crystal  space group  theory  remark  energy relative to the composition-weighted average of Ga<sub>7</sub>As<sub>4</sub>Sb<sub>3</sub> and Ga<sub>7</sub>P<sub>4</sub>Sb<sub>3</sub> in their R3 forms [meV per atom]
rhombohedral Ga<sub>7</sub>AsP<sub>3</sub>Sb<sub>3</sub>  R3, No. 146  HSEsol  doubtful: it includes the strain energy of another functional's geometry  0.332